With RPBE on r2SCAN geometries, we obtain for Be substituting for Ru at the I1 intrinsic stacking fault on (0001) in ruthenium (space group P6₃/mmc) (remark: not checked against measurements; the reference site may not be converged) an E_seg at the site nearest the fault plane, negative for binding of -0.118 eV and a segregation energy at the lowest-energy site near the fault (negative = bound) of -0.149 eV.

With HSE06 on r2SCAN geometries, we obtain for O_C at the (110) APB in silicon carbide (space group F4̄3m) (after a lateral shift from the ideal structure, charge state 0) (remark: not checked against measurements; the cell has little or no gap) an E_seg at the site nearest the fault plane, negative for binding of -1.823 eV.

With PBEsol on r2SCAN geometries, we obtain for Te_Cu at the (111) CTB in copper (space group Fm3̄m) (remark: not checked against measurements) an E_seg at the site nearest the fault plane, negative for binding of -0.081 eV.

With r2SCAN meta-GGA, we obtain for Fe on Zn's site at the intrinsic stacking fault on (111) in ZnSe (space group F-43m) (charge +1) (remark: not checked against measurements) a dopant segregation energy at the site closest to the fault plane, taken from the side of the polar fault with the lower dopant energy, negative values meaning segregation is favored of -0.003 eV.

With HSE06 on r2SCAN geometries (VASP), we obtain for P on Ge's site at the intrinsic stacking fault on (111) in Ge (space group Fd-3m) (charge 0, with its carrier, as in a heavily doped crystal) (remark: not checked against measurements; the cell has little or no gap) an E_seg at the site nearest the fault plane, negative for binding of -0.043 eV.

Calculations on Zr_Pt at the (111) intrinsic stacking fault in platinum (space group Fm3̄m) with r2SCAN meta-GGA (remark: not checked against measurements) yield an E_seg at the site nearest the fault plane, negative for binding of -0.154 eV.

Calculations on La_Al at the (111) intrinsic stacking fault in aluminum (space group Fm3̄m) with PBEsol on rescaled r2SCAN geometries (VASP) (remark: not checked against measurements) yield an E_seg at the site nearest the fault plane, negative for binding of -0.417 eV.

Calculations on indium on the molybdenum sublattice at the γus configuration for (110) slip by 1/2[11̄1] in molybdenum (space group Im3̄m) with r2SCAN meta-GGA (remark: not checked against measurements) yield an E_seg at the site nearest the fault plane, negative for binding of -0.687 eV and a change in fault energy per 1% of sites, estimated for a dilute random solid solution of -26.4 mJ/m².

With HSE06 on r2SCAN geometries, we obtain for Cu interstitial at the (111) intrinsic stacking fault in zinc telluride (space group F4̄3m) (charge state +1) (remark: not checked against measurements) a minimum segregation energy over sites in the planar fault, for the side of the polar fault on which the defect has the lower energy, negative if bound to the fault of -0.033 eV.

Calculations on N in place of one Al atom in the top plane of the Al-terminated NiAl(100) surface (N relaxes off the site) with BEEF-vdW on rescaled rev-vdW-DF2 geometries (remark: the same calculation in rev-vdW-DF2 missed its lab check on pure metals; metastable, as the impurity lies over 1 eV lower away from the site; reference state: run without spin, though it may be magnetic) yield a segregation energy E_seg with respect to the same type of site at a depth of 5.7 Å (negative if this site is favoured) of -1.78 eV.

With r2SCAN meta-GGA, we obtain for Cd on W's site at the coherent twin boundary on (112) in W (space group Im-3m) (remark: not checked against measurements) an E_seg at the site nearest the fault plane, negative for binding of -0.171 eV and a segregation energy at the lowest-energy site near the fault (negative = bound) of -0.455 eV.

With HSE06 on r2SCAN geometries, we obtain for lithium interstitial at a coherent twin boundary (CTB) lying on (111) in carbon (space group Fd3̄m) (charge state +1) (remark: not checked against measurements) a segregation energy for the most stable site in the planar fault, with negative values meaning binding of -0.953 eV.